We ran HSE on Vac$_{Ca}^{0}$ in Ca$_2$Rh$_3$PtSn$_4$ (P$\bar{4}$m2, tetragonal) (30-site supercell) and found that its electronic DOS in a window of about ±0.4 eV centered on the Fermi energy is 0.433 states/eV per atom. When Zr substituting for Ta (8-fold site) in TaMo (I4/mmm) (1 in 16) is calculated with HSE12s, the electronic DOS in a window of about ±0.4 eV centered on the Fermi energy is 0.585 states/eV per atom. We ran r²SCAN on Sn$_{Sb}$ in PdPtSb$_2$ (P$\bar{3}$m1, trigonal) (1 out of 18) and found that its electronic DOS in a window of about ±0.4 eV centered on the Fermi energy is 0.482 states/eV per atom. When K$_{Ba}$ in BaAg$_6$P$_2$ (P4/mmm, tetragonal) (1 out of 4) is calculated with BLYP, the electronic DOS in a window of about ±0.4 eV centered on the Fermi energy is 0.309 states/eV per atom. We ran r²SCAN on Sn$_{Bi}$ in Ba$_2$Bi (I4/mmm, tetragonal) (1 out of 10) (remark: doubtful: the average over energy may be far from the value at the Fermi level itself, and can even change the other way) and found that its electronic DOS in a window of about ±0.4 eV centered on the Fermi energy is 0.449 states/eV per atom. We ran GGA-PBEsol on Hf2ZrInC (P4/mmm) and found that its electronic DOS in a window of about ±0.4 eV centered on the Fermi energy is 0.527 states/eV per atom. We ran HSE on Mn$_{Fe}$ (site 2 of 4) in Fe$_5$Co$_3$B$_8$ (Cm, monoclinic) (1 out of 10) and found that its electronic DOS in a window of about ±0.4 eV centered on the Fermi energy is 0.239 states/eV per atom, its spin polarisation in the vicinity of the Fermi level is -14.26 %, its total spin moment per cell is 28.37 μB and its largest single-site spin moment (m$_{max}$) is 2.946 μB. When Nb$_4$InGaB$_2$ (P$\bar{6}$m2, hexagonal) is calculated with HSE, the electronic DOS in a window of about ±0.4 eV centered on the Fermi energy is 0.242 states/eV per atom. We ran vdW-DF-cx on F$_{i}^{0}$ in SrCu$_3$O$_4$ (Pm$\bar{3}$n, cubic) (32-site supercell) and found that its electronic DOS in a window of about ±0.4 eV centered on the Fermi energy is 0.433 states/eV per atom. When Pt$_5$S$_5$Se$_4$Te (P3m1, trigonal) is calculated with TM, the electronic DOS in a window of about ±0.4 eV centered on the Fermi energy is 0.245 states/eV per atom. When Vac$_{Ba}^{0}$ in Ba$_3$SnN (P6$_3$/mmc, hexagonal) (30-site supercell) is calculated with r²SCAN, the electronic DOS in a window of about ±0.4 eV centered on the Fermi energy is 0.921 states/eV per atom. We ran TM on Ni$_{Ir}$ (site 4 of 5) in MoFe$_3$Ir$_{12}$ (P4/mmm, tetragonal) (Ni doping level: 8.33%) (remark: not the ground state) and found that its electronic DOS in a window of about ±0.4 eV centered on the Fermi energy is 0.973 states/eV per atom, its spin polarisation in the vicinity of the Fermi level is 16.61 %, its total spin moment per cell is 10.7 μB and its largest single-site spin moment (m$_{max}$) is 2.924 μB.